{"formula": "the gas-phase ion-pair formation e⁻ + In(NHMe) → In⁺ + NHMe⁻ + e⁻", "xc": "PBE0-D3(BJ)//ωB97X-D3(BJ)", "remark": "not checked against measurements", "0 K thermochemical limit for the reaction [eV]": 8.14}
{"formula": "gaseous Ti(NH3)⁺", "case": "quartet, cation of: amminetitanium", "xc": "ωB97X-D3(BJ)", "distance between Ti and N [Å]": 2.261}
{"formula": "a 3-atom Pd cluster on monolayer WSe2", "case": "lowest form found, unreacted with the surface", "xc": "r2SCAN+rVV10", "remark": "this method missed its lab check; this method wrongly makes the bulk metal magnetic", "ΔE per atom relative to bulk metal [eV]": 1.96}
{"formula": "isolated neutral Y–Ba atom pair", "case": "lowest state found, E(AB) − E(A) − E(B)", "xc": "scalar-relativistic MP2", "remark": "not checked against measurements", "interaction energy at a separation of 0.35 Å [eV]": 8378.9, "interaction energy at a separation of 0.4 Å [eV]": 5748.1, "interaction energy at a separation of 0.45 Å [eV]": 4126.4, "interaction energy at a separation of 0.5 Å [eV]": 3069.6, "interaction energy at a separation of 0.6 Å [eV]": 1773.2, "interaction energy at a separation of 0.7 Å [eV]": 1040.4}
{"formula": "the reaction Si2* → 2 Si* on Si-terminated CoSi2(111)", "xc": "r2SCAN+rVV10//rev-vdW-DF2", "remark": "the same calculation in rev-vdW-DF2 missed its lab check", "activation energy from the adsorbed reactant [eV]": 0.30}
{"formula": "NiAl (nickel monoaluminide)", "sg": "Pm-3m, cubic", "case": "step (edge ∥ [011]) on the (100) surface (Al termination), unreconstructed, one layer high, from the vicinal (3 -1 1) surface with terraces 6.1 Å wide, lowest-energy edge termination in PBEsol at midway chemical potentials, whose least coordinated atom is Al with 7 neighbours, with 1 fewer Al atom per period than the crystal and its terraces would have, for the Ni atom with 8 neighbours within 2.98 Å", "xc": "DFT (PBEsol)", "displacement Δz from the ideal bulk site along the outward normal of the vicinal surface [Å]": -0.17, "mean bond-length relaxation (d − d_bulk)/d_bulk [%]": -3.8, "occupied d-band center relative to the Fermi level [eV]": -1.86}
{"formula": "free-standing (011) slab of polar orthorhombic (Pca21) HfO2 with 8 cation layers", "case": "in-plane lattice biaxially strained by -3%, c is the polar axis, negative face decorated with H⁺ and positive face with OH⁻, each at 1 per 35 Å²", "xc": "r2SCAN+rVV10", "remark": "not checked against measurements; it may have no barrier to the lower form; only metastable", "d_1,2 (cation layers numbered from the P+ surface) [Å]": 1.451, "d_2,3 (cation layers numbered from the P+ surface) [Å]": 2.001, "d_3,4 (cation layers numbered from the P+ surface) [Å]": 1.785, "d_4,5 (cation layers numbered from the P+ surface) [Å]": 1.857, "d_5,6 (cation layers numbered from the P+ surface) [Å]": 1.803, "d_6,7 (cation layers numbered from the P+ surface) [Å]": 1.891}
{"formula": "CHCC adsorbed on Ru(10-15)", "xc": "r2SCAN+rVV10//rev-vdW-DF2", "remark": "the same calculation in rev-vdW-DF2 missed its lab check", "ΔEf [CH4(g)/H2(g) reference] [eV]": 3.22}
{"formula": "isolated neutral H–Cr atom pair", "case": "Φ = V/VC, with VC the bare-nucleus Coulomb repulsion, lowest electronic state found", "xc": "scalar-relativistic r2SCAN", "remark": "not checked against measurements", "ratio of the interatomic potential to the unscreened nuclear Coulomb repulsion at 0.05 Å": 0.704, "ratio of the interatomic potential to the unscreened nuclear Coulomb repulsion at 0.07 Å": 0.627, "ratio of the interatomic potential to the unscreened nuclear Coulomb repulsion at 0.1 Å": 0.532, "ratio of the interatomic potential to the unscreened nuclear Coulomb repulsion at 0.125 Å": 0.471, "ratio of the interatomic potential to the unscreened nuclear Coulomb repulsion at 0.15 Å": 0.422, "ratio of the interatomic potential to the unscreened nuclear Coulomb repulsion at 0.2 Å": 0.344}
{"formula": "reaction TeHBr(g) + e⁻ → TeH⁺(g) + Br⁻(g) + e⁻", "xc": "r2SCAN-D4//ωB97X-D3(BJ)", "remark": "not checked against measurements", "0 K thermochemical limit for the reaction [eV]": 7.80}
{"formula": "(010) surface of NiSi (indexed in Pnma with b as the shortest axis), initially clean, following adsorption of 7.1 fluorine atoms per nm²", "case": "1.13 nm² surface cell", "xc": "r2SCAN+rVV10", "remark": "a rebuilt layer, which a real surface needn't reach; from a provisional projection; the starting surface has a lower form", "average F–Si ICOHP of added F bonded to 1 Si [eV]": -8.07, "mean ICOBI per F–Si bond, added F with 1 Si neighbors": 0.63}
{"formula": "bond scission of adsorbed CHCHCHCCH that gives CHCHCH* and CHC* on the Si-terminated (111) surface of NiSi2", "xc": "r2SCAN+rVV10//rev-vdW-DF2", "remark": "the same calculation in rev-vdW-DF2 missed its lab check", "activation energy from the adsorbed reactant [eV]": 1.34}